[DFT (PBEsol)] amorphous SiO₂ with 4.1 OH/nm², band of the Si-O stretch of OH bonded to Si (mixed with the motion of the slab's own bonds; 3 modes per cell) at the reacting site before the step O-H* + SiMe3Cl → O-SiMe3* + HCl, 1.5 nm² cell (remark: not checked against measurements; one small patch, and a learned potential made the glass; rough, from few k-points): IIR per cell (in-plane, x + y) = 450 km/mol
[DFT (PBEsol)] H/Si(110) (H-capped everywhere but the reacting site), band of the scissor of SiH2 bonded to Cl and Ge (one mode per cell) at the reacting site before the step SiH2Cl* → SiH* + HCl(g) (at two bonded surface atoms (Ge-SiH2Cl and Ge-H)), 1.3 nm² cell (remark: not checked against measurements; rough, from few k-points): IIR per cell (in-plane, x + y) = 220 km/mol